Computed values

Within r2SCAN, BCoV in Pmma is found to have a Fermi-level density of states of 0.41 per eV per atom.
MgZn4Co6O16 in Cm was studied in r2SCAN+U, where its average Bader charge of Mg equals 1.73 e, its average Bader charge of Zn equals 1.38 e, its average Bader charge of Co equals 1.60 e and its average Bader charge of O equals -1.05 e.
Within r2SCAN, Cs3KO8Tc2 in C2/m is found to have a formation energy per atom of -1.86 eV atom⁻¹.
Within r2SCAN, Na2MgCdF6 in P21/c is found to have a magnitude of the Mg quadrupole coupling constant of 1.52 MHz, a max. NQR freq. (Mg) of 0.412 MHz, an EFG tensor eigenvalue Vzz for Cd of 2.69 ×10²¹ V/m² and an EFG asymmetry parameter η at the Cd site of 0.66.